Crystal	Case	Functional	Remark	Lower limit of log10 of the uptake-rate ratio Ru(0001)/SiOCH at 150 °C	Upper limit of the log10 uptake-rate ratio Ru(0001)/SiOCH at 150 °C
bare Ru(0001) versus methylated amorphous SiO2 (SiOCH model) with 2.8 Si-CH3 per nm² and 1.4 OH per nm²	initial uptake of bis(ethylcyclopentadienyl)ruthenium after the inhibitor CF3COOH (100 Pa; a full layer wherever it stays), p_precursor = 10 Pa	transition-state theory on r²SCAN+rVV10 (no better than guessing on published processes)	this method missed its lab check on sticking probabilities; first steps on ideal surfaces, not a film's selectivity; one patch of a glass that a learned potential made; the limits are for a further step that takes 1 s or no time; the slab may have a lower form; this approach missed its lab check on selectivity	-24.6	-20.6